DFT (PBE) gives Y3Pb [Pm-3m] a largest atomic magnetic moment of 0.30 μ_B, a saturation magnetic polarisation Js of 0.14 T, an absolute spin polarisation at the Fermi level of 8 % and a magnetic energy difference ΔE = E_other − EFM (lowest-energy other order) of 4 meV per magnetic atom.
r2SCAN+rVV10 predicts that CoCl2 [P-3m1] has a largest atomic magnetic moment of 2.60 μ_B, a saturation magnetic polarisation Js of 0.00 T and a magnetic energy difference ΔE = E_other − EFM (lowest-energy other order) of -2 meV per magnetic atom. When CoCl2 (rhombohedral, R-3m) is measured, the ordered moment is 3.1 μB (for Co, neutron diffraction).
r2SCAN meta-GGA predicts that niobium molybdenum boride (Nb2MoB6) [No. 191] (remark: the magnetic order is undecided) has a largest atomic magnetic moment of 0.35 μ_B, a saturation magnetic polarisation Js of 0.07 T, an absolute spin polarisation at the Fermi level of 6 % and a magnetic energy difference ΔE = E_other − EFM (lowest-energy other order) of -2.7 meV per magnetic atom.
r2SCAN meta-GGA predicts that lanthanum cobalt germanide (La2CoGe) [No. 59] has a largest atomic magnetic moment of 1.68 μ_B, a saturation magnetic polarisation Js of 0.00 T, an absolute spin polarisation at the Fermi level of 0.0 % and a magnetic energy difference ΔE = E_other − EFM (lowest-energy other order) of -21 meV per magnetic atom.